Calculations on Mo in Im-3m, #229 (stretched along [110], otherwise unconstrained) with DFT-r2SCAN (remark: past the first instability in r2SCAN) yield a bond length d of the most stretched Mo–Mo pair at a tensile strain of 37.5% of 3.413 Å.